Computed values

GGA-PBEsol gives wurtzite-structure AlN containing 8.33 at.% zinc and 8.33 at.% hafnium relative to total cations ((0001) film, 0% biaxial strain, one Al40Zn4Hf4N48 SQS) (remark: not checked against measurements) a static dielectric constant in the c-plane, strain-clamped of 9.10 and a static dielectric constant along c at fixed strain of 12.20.
r²SCAN+rVV10 gives the reaction O-H* + Ru(C6H6)(chd) → O-Ru(C6H6)(chd·H)* (Ru(C6H6)(chd) = (benzene)(1,3-cyclohexadiene)ruthenium) at a full inhibitor layer of (dimethylamino)trimethylsilane (bound by SiMe3(NMe2) + H* → SiC3H9* + C2H7N; 0.7 per nm²) on methylated amorphous SiO2 with 2.8 Si-CH3/nm² and 1.4 OH/nm² (model of SiOCH) (1.45 nm² of surface per supercell) (remark: one patch of a glass that a learned potential made; the slab may have a lower form) a Bader charge on the reacting O atom in the transition state of -1.43 e, a Bader charge on the reacting H atom in the transition state of 0.48 e, a Bader charge on the reacting Ru atom in the transition state of 0.81 e and a Bader charge on the reacting C atom in the transition state of -0.16 e.
optB88-vdW//rev-vdW-DF2 predicts that NH2 adsorbed on the Ni/Si termination of NiSi(111) (remark: the same calculation in rev-vdW-DF2 missed its lab check) has a formation energy with NH3(g) and H2(g) as reference states of -1.08 eV.
r²SCAN+rVV10 gives 2,2,6,6-tetramethyl-3,5-heptanedione (enol) adsorbed on Si(100)-(2×1), with one Cl on each dimer atom (0.42 intact molecules per nm²) (remark: not checked against measurements) an Ead (negative values indicate attraction to the surface) of -0.54 eV.
optB88-vdW//rev-vdW-DF2 gives the reaction Ru(cyclo[C(CHCH3)CHCHCHCH])* → Ru* + cyclo[C(CHCH3)CHCHCHCH]* on Al-terminated RuAl(100) precovered with 7.4 Al per nm² (slab area 1.07 × 10⁻¹⁴ cm² per cell) (remark: the same calculation in rev-vdW-DF2 missed its lab check on clean surfaces' barriers; a lower path, on which other bonds change too, may exist; only an estimate, as no saddle converged; the clean surface's value is doubtful) a change in transition-state energy from the clean surface, with both energies relative to the gas of -0.25 eV.
a collision-limit estimate on r²SCAN-D4//PBE0-D3(BJ) predicts that the gas-phase reaction Ca(triaz)2 → Ca(triaz) + triaz (triaz: 1,3-diisopropyltriazenido) (remark: not checked against measurements) has an upper limit of log10 k∞ (k∞ in s⁻¹) at 200 °C of -23.1, an upper limit of log10 k∞ (k∞ in s⁻¹) at 300 °C of -15.5 and an upper limit of log10 k∞ (k∞ in s⁻¹) at 400 °C of -10.1.
PBEsol ΔSCF on r²SCAN+rVV10 geometries gives a surface Ru atom (bonded to 9 Ru, and to O of the adsorbate; 0.1 Å above the adsorbate-free surface's top heavy atom; one of 3 alike) beside the adsorbed product of the step OMe* → O* + CH3* (earlier: OMe is adsorbed alone) on bare Ru(0001) surface (0.99 nm⁻² coverage) (remark: the product may have lower forms) a Ru 3d5/2 binding energy (referenced to the Fermi level, calibrated to one measured line) of 279.98 eV and a ΔEB(Ru 3d5/2) relative to the substrate line of -0.02 eV.
LAK predicts that substitutional aluminum on the hafnium site in a monoclinic HfO2(010) capacitor with two Mo(110) electrodes and 5.6 extra oxygen atoms per square nanometer (distance to the outermost electrode plane 10.6 Å, interface 2, in HfO2 (monoclinic), coordination 7 O, sheet density 9.4×10¹³ cm⁻²) (remark: one site in one model; not checked against measurements) has a defect formation energy with EF at the electrode's Fermi level, referenced to bulk fcc Al and hcp Hf of 2.27 eV.
ωB97M-V//ωB97X-D3(BJ) gives the gas-phase dissociation GeMe2F⁺ → GeMeF⁺ + CH3 (remark: not checked against measurements) a dissociation energy D_0 of 3.61 eV.
ωB97M-V//ωB97X-D3(BJ) gives gaseous PtI2⁺ (cation of: platinum diiodide) (remark: the ion may have a lower form) a ground state multiplicity M of 2.
transition-state theory on HSE06-D3(BJ)//r²SCAN+rVV10 gives the reaction N-H* + MoO2(acac)2 → N-MoO2(acac)* + Hacac (MoO2(acac)2 = bis(acetylacetonato)dioxomolybdenum) at a full inhibitor layer of acetylacetone (enol) (bound by Hacac + NH2* → C5H7O2* + NH3; 3.4 per nm²), less one molecule per cell, on amorphous Si3N4, surface groups: 4.3 NH2/nm² + 4.3 NH/nm² (1.16 nm² surface unit cell, gas-phase pressure of 10 Pa) (remark: not checked against measurements; crowded by its periodic images; its edge-sharing tetrahedra may be unusually reactive; one patch of a glass that a learned potential made; the slab has a lower form; with estimated vibrations) a kB T² d ln k/dT for the reaction from the adsorbed state at 250 °C of 2.18 eV and a log10 of the rate constant from the adsorbed state in s⁻¹ at 250 °C of -9.4.
r²SCAN gives amorphous gallium zinc oxide (Ga:Zn = 1:5 in atomic ratio) with interstitial hydrogen (sample #1, 150 atoms) (remark: a learned potential made the glass; not checked against measurements) an average site energy over all O sites, referenced to the lowest-energy configuration found, q = +1 of 0.84 eV and a σ(E) across all O sites at charge +1 of 0.38 eV.